Simulation summary

Compound, Symmetry, Case, Method, Remark, Work function φ [eV], measured
CaYAgGe, C2/m, "(100) surface, 5.5 Å film", GGA-PBE, "doubtful: the k-mesh, or the interpolation on it, may be too coarse", 2.87, -
monoclinic SnNbS2Se2, P2/m, "2D sheet, 1 layer", PBE+D3(BJ), -, 5.50, -
tetragonal CrWN2, I4mm, "(110) slab, 7.8 Å film", DFT-LDA, doubtful, 4.22, -
orthorhombic TiHfSi4, F222, "(110) slab, 8.5 Å film", AM05, -, 3.75, -
hexagonal AlSrSi, P-6m2, "(11-20) slab, 4.2 Å film", r²SCAN+D4, -, 3.44, -
rhombohedral ScCuAsCl, R3m, "2D sheet, 1 layer", PBE+D3(BJ), doubtful, 3.74, -
orthorhombic Ni4As3Bi, Imm2, "(100) slab, 9.2 Å film", DFT-LDA, -, 4.81, -
Cu, -, "(110) film, about 9 Å thick, with Ni for the outermost Cu", r²SCAN, -, 4.44, -
AgCo, -, "(11-20) surface slab, about 8 Å thick, with Pd for the outermost Ag", GGA-PBE, -, 4.53, -
Al2Ti, -, "(010) surface slab, about 12 Å thick", GGA-PBE, -, 3.98, -
CaLa5, C2/m, "(010) surface, 5.6 Å film", GGA-PBE, -, 2.82, -
white tin (elemental tin), -, "(110) slab, 8.2 Å film", RPBE, -, 4.21, Sn (I41/amd): work function 4.38 eV (average of many determinations)
tetragonal NiCoSi4, P4/mmm, "(101) slab, 6.2 Å film", revPBE, -, 4.86, -
WGeSi, -, "(100) surface slab, about 8 Å thick, with Pd for the outermost Ge", GGA-PBE, -, 4.63, -
NbMo, Cmmm, "(010) surface, 11.5 Å film", DFT-LDA, -, 5.01, -
AgCrTe2, R3m, "(11-20) surface, 6.2 Å film", DFT-LDA, -, 5.09, -
tetragonal niobium monoarsenide, I41md, "(110) slab, 8.5 Å film", DFT-LDA, -, 4.28, -
WC-type molybdenum monophosphide, -, "(11-20) slab, 8.0 Å film", r²SCAN, -, 4.54, -
orthorhombic barium monosilicide, Cmcm, "(100) slab, 7.4 Å film", r²SCAN+D3(BJ), -, 3.20, -
rutile-type iridium(IV) oxide, -, "(001) slab, 4.7 Å film", DFT-LDA, -, 4.82, -
tetragonal NbTaHfC3, I4mm, "(110) slab, 6.7 Å film", GGA-PBEsol, -, 3.41, -
lithium vanadium oxyfluoride, -, "(100) surface slab, about 9 Å thick (on the ordered crystal's own axes), with Mn for the outermost V", DFT-LDA, -, 4.36, -
TiCo3, -, "(111) film, about 8 Å thick, with Rh for the outermost Co", r²SCAN, doubtful, 5.01, -
cubic boron antimonide, F-43m, "(110) slab, 5.5 Å film", RPBE, -, 4.94, -